DFT results

Formula	Space group	Functional	Spectral extent of optical hyperbolicity [eV]	Average interband ε₂ between 800 and 2500 nm
NbVW2	Immm	r²SCAN	0.00	33
Hf2Nb2Pd	No. 139	r²SCAN	0.00	50